First-principles data

Task: estimate the rVV10 result for Cu-site Ag in LaCu2Sb2Se2O4 [Fmmm, no. 69] (1 in 6) (remark: doubtful: it relaxed to a cell whose proportions differ from the given one's by over 8%).
Answer: ΔE_sub 0.40 eV

Q: What does HSE06 give for Be2Zn4SeTe5 [Cm]?
A: The computed largest spacing between adjacent energy levels near the Fermi level is 2.256 eV and the computed HOMO-LUMO gap is 2.256 eV.

Task: estimate the r2SCAN+SOC result for a neutral Ga vacancy (next to 4 Ga, 6 Ti and 2 V) in Ti5VGa6 [Immm] (36-atom cell, from the pure elements) (remark: doubtful: it includes the strain energy of another functional's geometry).
Answer: energy of formation 2.55 eV

Q: What does LDA give for Cu6BiAsS8 [F-43m, no. 216]?
A: The density of electronic states g(E) within roughly 0.4 eV on either side of the Fermi level is 0.527 states/eV per atom.

Task: estimate the PBEsol result for N-site S (site 1 of 4) in TiNbW4N6 [Pmm2, no. 25] (1 in 12).
Answer: density of electronic states g(E) within roughly 0.4 eV on either side of the Fermi level 0.426 states/eV per atom

Task: estimate the PBEsol result for Y4Au4SiGe3 [Cm] (remark: doubtful: the average over energy may be far from the value at the Fermi level itself, and can even change the other way).
Answer: density of electronic states g(E) within roughly 0.4 eV on either side of the Fermi level 0.358 states/eV per atom

Q: What does PBEsol give for a (11-20)-oriented YInSn surface [P3m1, no. 156] (4.6 Å film)?
A: The surface energy γ is 0.77 J/m^2.

Q: What does rev-vdW-DF2 give for Lu3Sb3TeO12 [P1, no. 1]?
A: The formation energy from the elements is -2.31 eV per atom.

Task: estimate the HSE06 result for a (100)-oriented InAl2P2Sb surface [Imm2, no. 44] (12.3 Å film).
Answer: ionization energy 5.35 eV

Task: estimate the LDA result for Sb substituting for Si in Ag3SiF7 [Cm] (1 in 4) (remark: doubtful: it includes the strain energy of another functional's geometry).
Answer: ΔE_sub 6.39 eV

Task: estimate the r²SCAN result for Hg-site Al in HgSbTeI [Cm, no. 8] (1 in 6).
Answer: a 12.17 Å, b lattice parameter 4.464 Å, c-axis lattice parameter 5.338 Å, doped-site bond distance d_avg, averaged over the 2 nearest neighbours 2.631 Å and change in average atomic volume -1.090 %

Q: What does PET-OMAD-S (machine-learned potential) give for BaMg2Au4Zn [R-3m, no. 166]?
A: The formation energy from the elements is -0.49 eV per atom.